Calculated properties

We ran PET-OMat-S (machine-learned potential) on hexagonal In3PdIrHf3 (space group P-6, #174) (+2% biaxial strain parallel to (11-20)) and found that its volume is 20.8 Å³ per atom. When Tl2SbBi (space group Ima2) is calculated with PET-OMat-S (machine-learned potential), the volume is 41.1 Å³ per atom.